- O substituted for the threefold-coordinated N of a dangling bond backed by three Ga, near the HfO$_2$/GaN(0001) interface, 1.2 Å into the GaN from interface 2, the N face, (000-1), of GaN against HfO2: HSE06 hybrid DFT (remark: one site in one model; not checked against measurements) passivation reaction energy (negative if exothermic) exchanging atoms with O2 molecules and N2 molecules (Fermi level at mid-gap of GaN) -3.65 eV
- Ga3-coordinated O that takes the place of an N dangling-bond atom near the interface of SiO$_2$ deposited on polar-face GaN, 1.1 Å into the GaN from interface 2, the N face, (000-1), of GaN against SiO2: HISS (remark: one site in one model; not checked against measurements) passivation reaction energy (negative if exothermic) exchanging atoms with O2 molecules and N2 molecules (Fermi level at mid-gap of GaN) -4.44 eV